| compound | space group | method | result |
|---|---|---|---|
| LaCo2SnSb | P4/nmm, tetragonal | r²SCAN | ρλ product along the least favorable axis 42.8 ×10⁻¹⁶ Ω m² |
| CaAu2Al2 | P4/nmm | r²SCAN | ρλ product along the least favorable axis 38.0 ×10⁻¹⁶ Ω m² |
| RuIr5Ga6 | Immm, orthorhombic | r²SCAN | ρλ product along the least favorable axis 20.0 ×10⁻¹⁶ Ω m² |
| RhPt12Sn3 | P4/mmm, tetragonal | r²SCAN | ρλ product along the least favorable axis 33.6 ×10⁻¹⁶ Ω m²; charge-current spin polarization P_j 6 % |
| Ba3Zn3Ge2 | Cmcm | r²SCAN | ρλ product along the least favorable axis 79.4 ×10⁻¹⁶ Ω m² |
| Ca2YPt2 | P4/mbm, tetragonal | r²SCAN | ρλ product along the least favorable axis 25.9 ×10⁻¹⁶ Ω m² |
| CuAg2Zn | Imm2 | r²SCAN | ρλ product along the least favorable axis 10.9 ×10⁻¹⁶ Ω m² |
| CeRuIn2 | Cmcm, orthorhombic | r²SCAN | ρλ product along the least favorable axis 45.6 ×10⁻¹⁶ Ω m² |
| YZn4 | Cmcm, orthorhombic | r²SCAN | ρλ product along the least favorable axis 15.0 ×10⁻¹⁶ Ω m² |
| YCuSi | P-6m2, hexagonal | r²SCAN | ρλ product along the least favorable axis 16.7 ×10⁻¹⁶ Ω m² |
| RhPd3Sn4 | Pm, monoclinic | r²SCAN | ρλ product along the least favorable axis 28.3 ×10⁻¹⁶ Ω m² |
| MgCr2B6 | Immm, orthorhombic | r²SCAN | ρλ product along the least favorable axis 25.4 ×10⁻¹⁶ Ω m² |
| ordered Hf0.5Zr0.5CoH3 | Amm2, orthorhombic | r²SCAN | ρλ product along the least favorable axis 45.1 ×10⁻¹⁶ Ω m² |
| Zr4RuCu | Cmmm, orthorhombic | r²SCAN | ρλ product along the least favorable axis 20.6 ×10⁻¹⁶ Ω m² |
| Tl2CeU2S6 | C2/m | r²SCAN+rVV10 | ρλ product along the least favorable axis 957 ×10⁻¹⁶ Ω m²; charge-current spin polarization P_j 100 % |
| ZrCrPt6 | P4/mmm, tetragonal | r²SCAN | ρλ product along the least favorable axis 33.1 ×10⁻¹⁶ Ω m² |